Experiment gives unstrained Ir (Fm-3m) a resistivity of 5.3 μΩ cm (293 K). When fcc Ir (Fm-3m) (+1.6% biaxial strain in the (111) plane, other dimensions held) is calculated with r²SCAN, the resistivity at 300 K is 5.7 μΩ cm. When ZnCu6Ni (No. 123) is calculated with GGA-PBEsol, the resistivity at 300 K is 3.9 μΩ cm. We ran r²SCAN on Ti2ZrHf3N6 (No. 187) and found that its resistivity at 300 K is 23.7 μΩ cm. When V3TiCN3 (No. 221) is calculated with GGA-PBEsol (remark: doubtful), the resistivity at 300 K is 46.9 μΩ cm. We ran GGA-PBEsol on La2PdCu3 (Pmm2) and found that its resistivity at 300 K is 30.4 μΩ cm. When In3MgSr (No. 119) is calculated with GGA-PBEsol, the resistivity at 300 K is 20.4 μΩ cm. We ran GGA-PBEsol on Ti2ZrO (No. 65) and found that its resistivity at 300 K is 28.8 μΩ cm. We ran r²SCAN on Zn3NiIr2Ti3 (No. 189) (on the lattice of Ti3Ir2NiAl3) and found that its resistivity at 300 K is 114.5 μΩ cm. When GaNbTiC (No. 186) is calculated with r²SCAN, the resistivity at 300 K is 22.7 μΩ cm. We ran GGA-PBEsol on Sn2ZnCuBa2 (No. 187) and found that its resistivity at 300 K is 36.4 μΩ cm. When ZnCuBa2Ge2 (No. 187) is calculated with r²SCAN, the resistivity at 300 K is 40.0 μΩ cm. When ScZrCu4Ga2 (P-6m2) is calculated with GGA-PBEsol, the resistivity at 300 K is 23.5 μΩ cm.